Simulation summary

| Crystal | Space group | System | Theory | Remark | Result |
|---|---|---|---|---|---|
| cubic Ba2 In1 O6 Ta1 | Fm-3m, no. 225 | point defect v_Ta | r2SCAN with HSE06 band edges | further charges may be stable | E(1−/4−) - E_VBM 2.09 eV; E_CBM - E(1−/4−) 3.79 eV; E(4−/5−) - E_VBM 2.12 eV; E_CBM - E(4−/5−) 3.76 eV |
| tetragonal Ag1 Cd2 Ga1 Se4 | I-42m, no. 121 | point defect F_Se | HSE06 | - | E(1+/0) - E_VBM 1.43 eV; E_CBM - E(1+/0) 0.01 eV |
| monoclinic F7 Sn1 Y1 | P2_1/c, no. 14 | point defect Mg_Y | r2SCAN with HSE06 band edges | further charges may be stable | E(0/1−) - E_VBM 3.40 eV; E_CBM - E(0/1−) 4.27 eV |
| TiO2(B) | C2/m, no. 12 | point defect H_i | r2SCAN with HSE06 band edges | further charges may be stable | E(1+/0) - E_VBM 4.00 eV; E_CBM - E(1+/0) 0.38 eV |